DFT results

r2SCAN meta-GGA gives the (010) surface plane of Al3Au2PtZrHf2 (space group Amm2, no. 38) (outermost layer a half layer of Al, subsurface ZrPtAl) a WF of 4.1 eV. HSE06 hybrid DFT predicts that the (0001) surface of MnSn(BO3)2 (space group R-3) (ending in half a plane of Mn over BO3, from the bulk band edges) has an electron affinity (EA) of 1.5 eV. r²SCAN+rVV10 gives ordered InAs0.5P0.5 (space group I-42d, no. 122) a volume per atom of 27 Å³/atom. r2SCAN meta-GGA predicts that the (100) surface plane of orthorhombic Ba2SiO4 (outermost layer Ba, subsurface 3 O, Si and BaO, from the bulk band edges) has an IP of 5.3 eV. HSE06 hybrid DFT predicts that the (010) surface plane of VCa2N3 (space group C2/c, no. 15) (outermost layer 2 Ca, subsurface 2 N, from the bulk band edges) has an IP of 3.1 eV. r²SCAN+rVV10 gives the (100) surface plane of PSe (space group P21/c, no. 14) (outermost layer Se, subsurface PSe, from the bulk band edges) an electron affinity (EA) of 3.4 eV. r2SCAN meta-GGA gives the (111) surface plane of L21 GaVCo2 (outermost layer a half layer of Co, subsurface Ga) a WF of 4.0 eV. r2SCAN meta-GGA predicts that the (101) surface plane of Fe2USi2 (space group I4/mmm, no. 139) (outermost layer a half layer of U, subsurface Fe) has a tensile surface stress τ averaged over in-plane directions of -0.4 N/m.